Calculated properties

crystal; symmetry; system; theory; result
scandium oxychloride (ScOCl); R-3m; -; r2SCAN; "electron DOS mass 4.75 m0; lightest principal electron mass 1.10 m0; energy separation to the next conduction band at the CBM 0.84 eV; DOS effective mass m_d* for holes 4.42 m0; m_h* along the lightest direction 1.76 m0; hole effective mass in the heaviest direction 2.73 m0"
Sr2HgO2I2; C2/m; -; r2SCAN+rVV10; net magnetic moment μ 0.00 Bohr magnetons per atom
Tl4PbI6; P4/mnc; -; r2SCAN+rVV10; E_form -0.73 eV per atom
Sr3Ge2N2; P21/m; -; r2SCAN; E_form -0.81 eV per atom
LiCu2P2; I4/mmm; -; r2SCAN with the coupling to phonons; γ (r2SCAN) 2.65 mJ/(mol K²)
lithium metagermanate (Li2GeO3); Cmc21; -; HSE06; E_form -2.04 eV per atom
ZrNbAlC; P-6m2; -; r2SCAN; volume per atom 15.8 Å3/atom
KTa3O5F6; P-6; -; r2SCAN; static dielectric constant ε_0 18.7
Li4PtH6; C2/m; -; r2SCAN; "density ρ 3.67 g/cc; decomposition energy (negative if stable) 63 meV per atom; atomization energy per atom 2.78 eV per atom"
Ti5Tc2C4; I4/mmm; -; r2SCAN; E_form -0.74 eV per atom
PdAg2H2; P-3m1; -; r2SCAN; "density ρ 9.62 g/cc; atomization energy per atom 2.89 eV per atom; D(E_F) 0.156 per eV per atom"
InGeTe; R-3m; temperature: 600, doping: 20; a constant relaxation time in r2SCAN with spin-orbit coupling; "constant-relaxation-time thermoelectric power for 10²⁰ electrons/cm³ at 600 K -39 μV K⁻¹; Seebeck coefficient at 600 K and a hole concentration of 10²⁰ cm⁻³ in the constant relaxation time approximation 79 μV K⁻¹"
Mg2PI; R-3m; -; r2SCAN; "hole effective mass in the heaviest direction 2.89 m0; DOS effective mass m_d* for holes 3.30 m0; splitting between the top two valence bands at the VBM 0.11 eV; minimum splitting between the top two valence bands near the VBM 0.00 eV; electron DOS effective mass m*_DOS (limited) 1.61 m0"
Li2AgCl3; P-3m1; -; PBEsol, Reuss's bound at 300 K; B_R (300 K, PBEsol) 32.5 GPa
YBi2Te; Cmcm; -; rev-vdW-DF2; net magnetic moment μ 0.00 Bohr magnetons per atom
PtSnSe; Pca21; -; PBE; E_form -0.56 eV per atom